First-principles data

Compound & Case & Functional & Remark & Smallest distance between an nitrogen atom and any aluminum atom [Å] & Smallest distance between an nitrogen atom and any nickel atom [Å] & N solute Bader net charge [e] & Normal expansion relative to the clean grain boundary [Å] \\
\hline
interstitial N solute at the symmetric Σ5 (210) grain boundary with tilt axis [001] in CsCl-structure NiAl & areal solute density 5.45 atoms/nm² & r2SCAN & the solute changed the boundary's structure & 1.87 & 2.02 & -2.40 & 0.17 \\